Relaxed structures from a DFT study of Ge on Ga's site at the perfect screw dislocation in GaAs (F-43m)

They can include metastable forms and reference structures, such as a clean host or a free molecule. Learned potentials proposed many of the starting structures, and made any amorphous part.

The defect in the dipole's cell (As288Ga287Ge, charge +1), relaxed in r2SCAN:
576
Lattice="21.2493 -19.6576 2.0034 20.655 19.6576 -2.0062 0 0 16.0337" pbc="T T T"
Ga 30.106 10.234 -0.972
As 27.776 9.464 -0.751
Ga 13.838 6.888 -0.676
As 13.842 9.343 -0.745
As 25.461 6.189 -0.56
Ga 16.155 10.177 -0.596
Ga 23.121 10.264 -0.565
As 16.154 12.633 -0.561
Ga 25.429 13.559 -0.591
As 18.508 6.126 -0.504
Ga 20.817 6.968 -0.486
As 20.808 9.423 -0.528
As 23.113 12.719 -0.505
Ga 18.463 13.475 -0.472
Ga 18.537 3.674 -0.36
As 18.44 15.93 -0.324
Ga 20.741 16.785 -0.294
Ga 40.735 0.403 0.026
As 20.662 19.233 -0.029
Ga 5.79 0.482 0.112
Ga 29.932 0.584 0.131
As 25.693 -3.662 0.388
Ga 14.123 -2.955 0.382
As 5.689 2.921 0.385
Ga 35.997 3.614 0.428
Ga 28.009 -2.837 0.473
As 33.684 2.734 0.592
Ga 8.004 3.693 0.621
As 11.854 -3.883 0.693
As 8.009 6.16 0.735
As 30.404 -6.953 0.837
Ga 11.812 -6.298 0.772
Ga 31.288 6.958 0.904
As 10.335 9.398 0.984
As 31.292 9.413 0.982
As 9.46 -6.969 1.12
Ga 10.329 6.936 1.064
Ga 32.712 -6.159 1.197
As 28.943 6.251 1.227
Ga 12.665 10.171 1.211
As 32.703 -3.669 1.283
As 12.727 2.783 1.331
Ga 28.933 3.831 1.308
Ga 26.614 10.281 1.295
As 15.016 6.092 1.375
As 17.323 9.38 1.426
As 24.294 9.457 1.423
As 26.616 12.741 1.365
Ga 14.982 13.447 1.429
Ga 7.041 -2.768 1.528
Ga 15.029 3.633 1.521
As 21.987 6.159 1.527
Ga 17.33 6.924 1.477
Ga 24.296 7.004 1.452
Ga 19.635 10.219 1.477
As 19.624 12.673 1.528
Ga 21.934 13.516 1.524
As 4.739 -3.64 1.586
Ga 35.036 -2.929 1.584
As 26.649 2.92 1.579
As 10.712 -0.569 1.659
As 19.708 2.852 1.682
Ga 22.006 3.705 1.667
As 21.899 15.968 1.682
As 34.893 -0.483 1.908
Ga 12.946 0.368 1.918
Ga 26.587 0.465 1.885
As 17.503 -0.452 2.025
As 24.336 -0.397 1.986
Ga 2.286 0.438 2.005
Ga 19.794 0.406 1.971
Ga 37.225 0.377 2.007
As 6.957 -0.333 2.096
As 20.01 -16.805 2.292
Ga 22.314 -15.952 2.308
As 22.197 -3.691 2.29
Ga 17.57 -2.903 2.276
Ga 24.496 -2.838 2.327
As 22.285 -13.499 2.445
As 19.923 -6.987 2.443
Ga 22.232 -6.145 2.447
As 15.27 -3.752 2.404
As 37.174 2.816 2.387
Ga 4.536 3.729 2.408
Ga 17.631 -12.741 2.491
Ga 24.597 -12.664 2.519
As 17.621 -10.284 2.542
As 24.592 -10.205 2.548
Ga 19.935 -9.443 2.493
Ga 15.281 -6.205 2.539
As 15.312 -13.582 2.589
As 26.908 -6.91 2.607
As 29.26 -3.644 2.609
Ga 10.612 -2.915 2.612
Ga 26.905 -9.367 2.681
As 9.176 3.011 2.723
Ga 32.501 3.628 2.727
Ga 12.967 -9.476 2.758
As 12.97 -7.028 2.773
Ga 29.24 -6.119 2.786
As 32.47 6.093 2.834
Ge 30.019 0.583 2.885
Ga 30.111 10.249 3.039
Ga 9.076 0.606 3.068
As 11.523 6.107 3.137
As 33.919 -7.032 3.198
Ga 8.289 -6.1 3.188
Ga 11.524 3.639 3.231
Ga 31.553 -2.946 3.338
As 30.13 2.991 3.27
Ga 13.84 6.917 3.337
Ga 27.775 7.013 3.282
As 13.831 9.38 3.267
As 27.783 9.466 3.273
As 8.315 -3.63 3.362
Ga 16.151 10.19 3.412
Ga 23.118 10.256 3.444
As 16.143 12.647 3.448
Ga 25.426 13.549 3.41
As 18.501 6.114 3.504
As 25.462 6.193 3.452
Ga 20.811 6.96 3.521
As 20.806 9.415 3.479
As 23.112 12.71 3.501
Ga 18.455 13.484 3.539
As 36.222 -3.755 3.569
Ga 3.545 -2.833 3.65
As 16.217 2.811 3.585
Ga 25.474 3.743 3.572
Ga 38.525 -2.905 3.697
As 23.178 2.891 3.691
Ga 18.525 3.659 3.65
As 18.425 15.94 3.688
Ga 20.727 16.792 3.719
As 38.455 -0.454 3.95
As 27.899 -0.331 3.862
As 3.387 -0.395 3.992
As 20.96 -0.423 4
Ga 16.263 0.372 3.967
Ga 23.233 0.445 3.971
Ga 33.903 0.394 4.048
Ga 40.75 0.404 4.003
As 20.636 19.24 3.996
As 13.937 -0.483 4.069
Ga 5.654 0.438 4.076
As 23.482 -16.771 4.288
Ga 18.833 -15.996 4.328
As 18.737 -3.727 4.294
Ga 21.036 -2.872 4.265
As 31.661 -0.579 4.305
Ga 18.761 -6.181 4.441
As 25.697 -3.629 4.394
Ga 14.078 -2.927 4.389
As 5.71 2.906 4.395
As 18.804 -13.54 4.474
As 25.762 -13.475 4.529
Ga 21.117 -12.696 4.458
As 21.107 -10.238 4.499
Ga 23.423 -9.398 4.536
As 16.452 -7.024 4.528
As 23.414 -6.937 4.476
Ga 28.013 -2.795 4.463
Ga 35.995 3.639 4.454
Ga 14.146 -12.768 4.64
Ga 16.457 -9.478 4.564
Ga 25.731 -6.097 4.567
As 33.683 2.796 4.646
Ga 28.076 -12.657 4.701
As 14.143 -10.316 4.711
As 28.076 -10.204 4.708
As 11.745 -3.663 4.679
Ga 7.998 3.831 4.681
Ga 11.76 -6.147 4.773
As 7.988 6.254 4.758
Ga 30.402 -9.43 4.937
As 30.41 -6.972 4.854
Ga 31.283 6.939 4.907
As 10.338 9.411 4.995
As 31.288 9.398 4.983
As 9.451 -6.946 5.136
Ga 10.334 6.952 5.071
Ga 32.76 -6.294 5.193
As 28.965 6.153 5.235
As 32.8 -3.87 5.273
Ga 12.663 10.186 5.251
Ga 26.602 10.29 5.301
As 12.72 2.733 5.369
Ga 28.94 3.69 5.389
As 15.011 6.074 5.379
As 17.322 9.376 5.43
As 24.29 9.452 5.433
As 26.6 12.741 5.376
Ga 7.061 -2.811 5.502
Ga 15.027 3.609 5.537
As 21.982 6.16 5.535
Ga 17.325 6.917 5.484
Ga 24.29 6.998 5.464
Ga 19.635 10.218 5.483
As 19.629 12.675 5.53
Ga 14.979 13.447 5.451
Ga 21.941 13.52 5.528
As 4.746 -3.656 5.585
Ga 35.076 -2.953 5.587
As 26.628 2.93 5.595
Ga 9.041 0.554 5.674
As 19.707 2.852 5.687
Ga 22.006 3.708 5.672
As 21.911 15.975 5.682
As 35.124 -0.502 5.93
Ga 19.777 0.403 5.947
Ga 26.747 0.502 5.889
As 17.498 -0.461 5.971
As 6.833 -0.391 6.026
As 24.447 -0.38 5.981
Ga 37.374 0.378 6.015
Ga 12.851 0.328 6.133
Ga 2.277 0.438 6.051
As 20.01 -16.807 6.296
Ga 22.313 -15.959 6.31
As 22.211 -3.681 6.304
Ga 17.56 -2.908 6.269
Ga 24.512 -2.823 6.346
As 15.262 -3.762 6.384
As 37.197 2.812 6.388
Ga 4.532 3.728 6.389
As 22.288 -13.504 6.451
Ga 17.634 -12.73 6.502
Ga 24.599 -12.664 6.527
Ga 19.939 -9.436 6.504
As 19.929 -6.98 6.456
Ga 15.277 -6.215 6.533
Ga 22.241 -6.137 6.459
As 15.318 -13.564 6.611
As 17.625 -10.275 6.556
As 24.589 -10.209 6.556
As 26.899 -6.93 6.61
As 29.225 -3.656 6.6
Ga 12.962 -9.483 6.731
Ga 26.907 -9.39 6.683
As 12.96 -7.029 6.719
As 9.171 2.867 6.655
Ga 29.218 -6.121 6.785
Ga 10.61 -3.016 6.826
Ga 32.434 3.656 6.793
As 31.634 -0.577 6.924
As 32.461 6.114 6.852
Ga 30.106 10.233 7.044
As 10.697 -0.591 7.084
As 11.508 6.1 7.139
Ga 8.268 -6.107 7.21
Ga 31.559 -3.009 7.163
Ga 11.48 3.638 7.206
As 33.91 -7.015 7.265
Ga 13.838 6.89 7.34
Ga 27.77 7.016 7.253
As 13.841 9.345 7.269
As 27.777 9.462 7.261
As 8.272 -3.651 7.403
As 30.128 2.876 7.356
Ga 16.154 10.179 7.42
Ga 25.43 13.558 7.425
As 18.509 6.125 7.513
As 25.462 6.185 7.457
Ga 20.817 6.968 7.532
As 20.809 9.423 7.489
Ga 23.121 10.264 7.451
As 16.152 12.635 7.455
As 23.113 12.719 7.512
Ga 18.462 13.476 7.544
As 36.212 -3.756 7.604
As 16.241 2.817 7.601
Ga 25.47 3.735 7.613
Ga 38.513 -2.906 7.72
Ga 3.561 -2.826 7.651
As 23.17 2.89 7.696
Ga 18.537 3.673 7.657
As 18.438 15.931 7.692
Ga 20.739 16.785 7.722
Ga 33.801 0.339 7.861
Ga 23.23 0.441 7.94
As 38.444 -0.459 8.017
As 3.486 -0.382 8.004
As 20.936 -0.418 7.989
As 27.789 -0.387 7.975
Ga 16.428 0.381 7.971
Ga 40.729 0.403 8.041
As 20.66 19.234 7.985
As 14.188 -0.505 8.057
Ga 5.79 0.482 8.129
As 23.475 -16.768 8.3
Ga 18.842 -15.987 8.337
As 18.723 -3.72 8.298
Ga 21.023 -2.867 8.267
Ga 29.989 0.566 8.337
Ga 18.753 -6.175 8.448
As 25.697 -3.658 8.408
Ga 14.123 -2.955 8.398
As 5.689 2.921 8.402
Ga 35.987 3.615 8.446
As 18.81 -13.536 8.48
As 25.765 -13.473 8.54
Ga 21.121 -12.696 8.463
As 21.109 -10.241 8.506
Ga 23.421 -9.404 8.545
As 16.441 -7.013 8.538
As 23.41 -6.948 8.487
Ga 28.007 -2.813 8.495
Ga 16.449 -9.469 8.574
Ga 25.724 -6.114 8.575
As 33.676 2.741 8.621
Ga 8.005 3.693 8.638
Ga 14.136 -12.742 8.654
Ga 28.072 -12.635 8.744
As 14.126 -10.281 8.72
As 28.076 -10.184 8.733
As 11.854 -3.883 8.709
Ga 11.812 -6.298 8.789
As 8.009 6.16 8.751
Ga 30.409 -9.415 8.949
As 30.403 -6.948 8.858
Ga 31.286 6.963 8.924
As 10.335 9.399 9.001
As 31.292 9.418 9
As 9.46 -6.97 9.136
Ga 10.329 6.936 9.081
Ga 32.709 -6.145 9.214
As 28.94 6.26 9.239
Ga 12.665 10.172 9.225
As 32.695 -3.655 9.31
As 12.727 2.783 9.348
Ga 28.942 3.842 9.323
Ga 26.615 10.279 9.31
As 15.016 6.092 9.391
As 17.323 9.38 9.442
As 24.295 9.457 9.439
As 26.617 12.74 9.381
Ga 14.98 13.449 9.445
Ga 7.041 -2.768 9.545
Ga 15.029 3.634 9.537
As 21.989 6.158 9.543
Ga 17.33 6.924 9.493
Ga 24.298 7.004 9.469
Ga 19.635 10.219 9.494
As 19.624 12.674 9.543
Ga 21.934 13.516 9.54
As 4.74 -3.64 9.603
Ga 35.03 -2.924 9.601
As 26.658 2.911 9.6
As 10.713 -0.569 9.676
As 19.708 2.852 9.699
Ga 22.007 3.704 9.685
As 21.898 15.968 9.698
As 34.885 -0.48 9.922
Ga 12.946 0.368 9.935
Ga 26.596 0.445 9.917
As 17.505 -0.452 10.04
As 24.335 -0.397 10
Ga 2.284 0.438 10.021
Ga 19.797 0.406 9.986
Ga 37.216 0.378 10.023
As 6.958 -0.334 10.113
As 20.009 -16.806 10.308
Ga 22.313 -15.953 10.324
As 22.194 -3.692 10.305
Ga 17.571 -2.903 10.292
Ga 24.492 -2.838 10.343
As 15.271 -3.751 10.42
As 37.171 2.817 10.402
Ga 4.536 3.729 10.424
As 22.285 -13.499 10.461
Ga 17.63 -12.741 10.508
Ga 24.597 -12.664 10.535
Ga 19.935 -9.444 10.509
As 19.922 -6.988 10.459
Ga 22.231 -6.146 10.464
As 15.312 -13.581 10.607
As 17.621 -10.284 10.559
As 24.593 -10.205 10.565
As 26.909 -6.907 10.625
Ga 15.281 -6.204 10.555
As 29.265 -3.63 10.631
Ga 10.613 -2.915 10.629
Ga 26.906 -9.365 10.698
As 9.176 3.011 10.74
Ga 12.968 -9.473 10.776
As 12.971 -7.026 10.79
Ga 29.238 -6.104 10.804
Ga 32.478 3.647 10.758
As 32.479 6.109 10.851
Ga 30.017 0.615 10.951
Ga 9.076 0.606 11.085
Ga 30.111 10.252 11.057
As 33.918 -7.032 11.212
Ga 8.289 -6.1 11.205
Ga 11.524 3.639 11.247
As 11.523 6.107 11.153
As 30.128 3.019 11.276
Ga 27.776 7.018 11.296
As 13.831 9.379 11.282
As 27.783 9.47 11.29
As 8.315 -3.63 11.379
Ga 31.56 -2.917 11.38
Ga 13.84 6.917 11.352
Ga 16.151 10.19 11.428
Ga 25.427 13.547 11.426
As 18.502 6.114 11.521
As 25.464 6.194 11.468
Ga 20.812 6.96 11.537
As 20.806 9.415 11.496
Ga 23.119 10.256 11.46
As 16.143 12.647 11.464
As 23.112 12.71 11.517
As 36.22 -3.753 11.584
As 16.217 2.811 11.602
Ga 25.479 3.742 11.582
Ga 18.455 13.484 11.555
Ga 38.523 -2.904 11.713
Ga 3.545 -2.834 11.666
As 23.181 2.892 11.708
Ga 18.525 3.659 11.667
As 18.425 15.94 11.704
Ga 20.728 16.792 11.736
As 27.901 -0.338 11.895
As 38.456 -0.453 11.962
As 3.386 -0.395 12.008
As 20.959 -0.422 12.017
Ga 16.265 0.373 11.984
Ga 23.232 0.444 11.984
Ga 40.75 0.404 12.018
As 20.636 19.24 12.011
As 13.938 -0.483 12.086
Ga 5.654 0.438 12.093
Ga 33.902 0.374 12.076
As 23.482 -16.772 12.304
Ga 18.831 -15.996 12.344
As 18.737 -3.726 12.311
Ga 21.035 -2.872 12.281
As 31.666 -0.564 12.341
As 25.686 -3.643 12.409
Ga 14.079 -2.926 12.406
As 5.71 2.906 12.412
As 18.803 -13.541 12.49
As 25.762 -13.475 12.546
Ga 21.116 -12.697 12.474
As 21.105 -10.241 12.515
As 16.454 -7.02 12.545
As 23.409 -6.943 12.493
Ga 18.762 -6.179 12.458
Ga 27.984 -2.775 12.462
Ga 35.994 3.64 12.47
Ga 16.46 -9.474 12.581
Ga 23.42 -9.402 12.552
Ga 25.723 -6.104 12.583
Ga 14.15 -12.758 12.657
Ga 28.075 -12.658 12.717
As 14.147 -10.308 12.728
As 28.075 -10.205 12.724
As 11.746 -3.662 12.696
As 33.687 2.79 12.653
Ga 7.998 3.831 12.699
Ga 11.76 -6.146 12.79
As 7.987 6.253 12.775
As 30.41 -6.972 12.869
Ga 31.285 6.946 12.92
Ga 30.401 -9.429 12.953
As 10.339 9.409 13.01
As 31.289 9.403 13.002
Ga 10.333 6.951 13.087
As 9.452 -6.944 13.154
Ga 32.762 -6.304 13.213
As 32.806 -3.886 13.293
As 28.962 6.172 13.259
Ga 12.665 10.179 13.269
Ga 26.602 10.29 13.319
As 12.72 2.734 13.386
Ga 28.942 3.713 13.361
As 15.011 6.074 13.395
As 17.322 9.376 13.446
As 24.29 9.453 13.449
As 26.6 12.74 13.394
Ga 7.061 -2.811 13.519
Ga 17.325 6.917 13.5
Ga 24.291 6.999 13.478
Ga 19.636 10.218 13.499
As 19.629 12.675 13.546
Ga 14.982 13.444 13.468
Ga 21.941 13.52 13.545
As 4.747 -3.657 13.602
Ga 35.077 -2.958 13.607
As 26.635 2.93 13.607
Ga 15.027 3.609 13.554
As 21.983 6.16 13.551
Ga 9.04 0.554 13.69
As 19.707 2.853 13.703
Ga 22.006 3.708 13.687
As 21.912 15.975 13.699
As 35.146 -0.506 13.947
Ga 26.724 0.494 13.862
As 17.498 -0.46 13.989
As 6.832 -0.391 14.043
As 24.432 -0.382 14.005
Ga 19.778 0.404 13.964
Ga 37.389 0.379 14.035
Ga 12.852 0.328 14.149
Ga 2.278 0.438 14.067
As 20.01 -16.808 14.311
Ga 22.313 -15.96 14.327
As 22.207 -3.682 14.322
Ga 17.561 -2.908 14.287
As 15.263 -3.76 14.401
Ga 24.507 -2.826 14.358
As 37.201 2.813 14.402
Ga 4.532 3.728 14.406
As 22.287 -13.505 14.468
Ga 17.635 -12.73 14.519
Ga 24.599 -12.665 14.544
Ga 19.939 -9.437 14.521
As 19.928 -6.981 14.473
Ga 22.239 -6.139 14.475
As 15.32 -13.563 14.626
As 17.625 -10.275 14.573
As 24.588 -10.211 14.572
As 26.897 -6.933 14.625
Ga 15.278 -6.213 14.55
As 29.219 -3.661 14.603
Ga 12.963 -9.48 14.748
Ga 26.906 -9.392 14.699
As 12.961 -7.026 14.737
As 9.171 2.867 14.672
Ga 29.217 -6.123 14.799
Ga 10.611 -3.016 14.843
Ga 32.461 3.652 14.786
As 31.677 -0.61 14.925
As 32.462 6.112 14.865
As 10.697 -0.591 15.1
Ga 8.268 -6.107 15.227
Ga 31.554 -3.04 15.177
Ga 11.479 3.637 15.223
As 11.507 6.1 15.156
As 33.914 -7.025 15.282
Ga 27.769 7.019 15.274
As 8.272 -3.651 15.42
As 30.13 2.913 15.36
As 36.216 -3.759 15.622
As 16.24 2.817 15.618
Ga 25.469 3.739 15.614
Ga 38.517 -2.907 15.737
Ga 3.561 -2.826 15.667
As 23.171 2.891 15.712
Ga 33.829 0.332 15.875
As 38.452 -0.46 16.037
As 3.486 -0.383 16.021
As 20.933 -0.418 16.009
As 27.753 -0.411 15.981
Ga 16.427 0.381 15.988
Ga 23.224 0.443 15.959
As 14.187 -0.505 16.074
As 23.475 -16.769 16.317
As 18.723 -3.72 16.316
Ga 21.023 -2.867 16.285
Ga 18.845 -15.986 16.353
As 18.811 -13.535 16.497
Ga 21.122 -12.696 16.48
As 21.109 -10.241 16.523
As 23.409 -6.949 16.503
Ga 18.753 -6.175 16.466
As 25.764 -13.474 16.557
Ga 16.45 -9.47 16.59
Ga 23.421 -9.405 16.562
As 16.441 -7.014 16.555
Ga 25.723 -6.119 16.59
Ga 14.137 -12.742 16.668
As 14.127 -10.282 16.737
As 28.076 -10.185 16.75
Ga 28.072 -12.636 16.761
Ga 30.409 -9.42 16.965
